We ran GFN1-xTB (tight binding) on a neutral molybdenum vacancy defect (v_Mo) in MoSi₄C₅ [P3m1] (40 atoms/cell) and found that its electronic DOS in a window of about ±0.4 eV centered on the Fermi energy is 0.252 states/eV per atom. When a two-dimensional structure of Bi₄Sb₂Te₄S₅ is calculated with LAK, the electron affinity is 4.48 eV. When the (11-20) surface of Al2NP [P3m1] (7.0 Å film) is calculated with r2SCAN meta-GGA, the theoretical min. direct gap is 1.969 eV. We ran DFT (PBEsol) on the (001) face of scheelite-type RbTcO₄ (6.5 Å thin film) and found that its IP is 7.43 eV. We ran r2SCAN meta-GGA on the (001) face of Sc₂TaNbO₈ [Immm] (3.4 Å thin film) and found that its IP is 6.65 eV. When PbSnSTe [R3m] is calculated with WC, the formation energy is -0.45 eV/atom. We ran MACE-MPA-0 (machine-learned potential) on PtPdSi [I-4m2] (remark: doubtful) and found that its K_0 is 165 GPa. When the (110) surface of bcc Fe [Im-3m] (10.0 Å film) is calculated with MEAM (force field), the surface energy is 2.35 J/m2. As measured, Fe (bcc, Im-3m) has a mean surface energy of 2.1 J/m². We ran DFT (PBEsol) on a neutral iridium-on-copper antisite defect (Ir_Cu) in Mo₃IrCuAl₃ [P3m1] (32 atoms/cell) and found that its electronic DOS in a window of about ±0.4 eV centered on the Fermi energy is 0.581 states/eV per atom. When manganese replacing sodium (Mn_Na) in TlNaF₂ [R-3m] (1-in-7 replacement) is calculated with DFT (PBEsol) (remark: doubtful: the moment doesn't fit the electron count, so bands are partly filled on this k-mesh), the net magnetic moment of the simulation cell (spin only) is 4.758 μB and the maximum site-projected spin moment is 4.406 μB. When a two-dimensional structure of Pt₃Te₂Se₄ is calculated with HSE06 hybrid DFT, the theoretical VBM–CBM gap is 1.63 eV. We ran PET-MAD-S 1.6 (machine-learned potential) on Sc₂PBr₃ [P4/mmm] and found that its formation energy is -1.60 eV/atom.